Q: What does DFT (r2SCAN) give for a neutral vacancy on the hydrogen sublattice (V_H) in rubidium calcium hydride Rb3CaH5 (P4/mmm, #123)?
A: The E_f(V_X) for the most electronegative element X is 0.86 eV and the change in net magnetic moment per vacancy is 1 μB.